We ran hybrid DFT (HSE06) on the vacancy–B complex (VAs–BGa) in gallium monoarsenide (N↑ − N↓ equivalent to 0 μB at q = +1 and 1 μB at q = 0, higher-lying local minimum at q = 0) (remark: such values missed their lab check) and found that its relaxation energy (charge +1, from the geometry of charge 0) is 0.19 eV, its Huang Rhys factor (charge +1, from the geometry of charge 0) is 7.6, its effective phonon energy (charge +1, along the +1/0 configuration coordinate) is 24 meV, its relaxation energy (charge 0, from the geometry of charge +1) is 0.14 eV, its Huang Rhys factor (charge 0, from the geometry of charge +1) is 6.2 and its effective phonon energy (charge 0, along the +1/0 configuration coordinate) is 22 meV. When the band of the Si-H stretch of SiH bonded to three Si (2 modes per cell) beside the reacting site before the step BH3(g) → BH2* + H* (at two bonded surface atoms (bare Si and bare Si)) on otherwise H-covered Si(110) (1.3 nm² cell) is calculated with rev-vdW-DF2, the mean length of the stretching bonds is 1.509 Å. We ran hybrid DFT (HSE06) on Ta replacing Al (TaAl) in aluminium nitride (charge +1, spin 1/2, about Cs symmetry, nucleus: Al with 4 N at 1.88 to 1.91 Å, 3.26 Å from the atom with the most spin) (remark: the isotropic part lacks core polarization) and found that its isotropic ²⁷Al hyperfine coupling a is 26.7 MHz and its axial ²⁷Al hyperfine coupling b (A∥ = a + 2b) is 2.27 MHz. We ran ωB97M-V/C-PCM//B3LYP-D4 with no outer waters on the aqueous half-reaction [TiOF4]²⁻ + H2O + H⁺ + e⁻ ⇌ [TiF4(OH)(H2O)]²⁻ (remark: the same calculation in ωB97M-V/SMD missed its lab check) and found that its standard reduction potential vs SHE is -0.62 V. When a Ga atom (bonded to 5 O; 3.72 Å from the defect) at an O vacancy (charge +2; the missing O was bonded to 2 Ga; nearest metals Ga at 2.5 Å, Ga at 2.9 Å, Ga at 3.2 Å, Ga at 3.4 Å and Ga at 3.6 Å) in non-crystalline Ga2O3 is calculated with DFT (r2SCAN) (remark: not checked against measurements; a learned potential made the glass; includes a lasting rearrangement of the glass; without the cell's charged background, about 0.2 eV higher per unit of positive charge; with the core hole its sign may differ), the initial-state Ga 1s binding-energy shift (relative to its element's mean in the defect-free film) is 0.70 eV and the initial-state Ga 1s binding-energy shift (relative to the same atom without the defect) is 0.70 eV. When an O atom (bonded to 2 In and 2 Ga; 2.86 Å from the defect) at an O vacancy (charge 0; the missing O was bonded to 2 In and 1 Ga; nearest metals Ga at 1.6 Å, In at 2.0 Å, In at 2.6 Å, In at 3.1 Å and In at 3.4 Å) in a-InGaO (In:Ga = 2:1) is calculated with DFT (r2SCAN) (remark: not checked against measurements; a learned potential made the glass; with the core hole its sign may differ), the initial-state O 1s binding-energy shift (relative to its element's mean in the defect-free film) is 0.01 eV and the initial-state O 1s binding-energy shift (relative to the same atom without the defect) is 0.04 eV. We ran rev-vdW-DF2 on the band of the umbrella of CH3 bonded to three Ru (one mode per cell) at the reacting site after the step NMe2* → NMe* + CH3* (earlier: NMe2 is adsorbed alone) on clean Ru(0001) (cell area 1.0 nm²) (remark: such values missed their lab check in r2SCAN+rVV10; the product may have lower forms) and found that its harmonic wavenumber is 1158 cm-1. When an F atom (in F5Mo; bonded to Mo; F-Mo 1.81 Å; one of 3 alike) of reacted MoF6 (split into F5Mo (on Hf and O) and F (on Hf)) on fluorinated monoclinic HfO2(001), with 7.6 bridging F per nm² (coverage 0.95 per nm²) is calculated with r²SCAN ΔSCF on r²SCAN+rVV10 geometries (remark: not checked against measurements; one of several forms of this termination; the surface is metastable, as it has a lower form; other products may be lower), the initial-state part of the F 1s shift (relative to F bonded to Mo in gaseous MoF6) is 0.03 eV.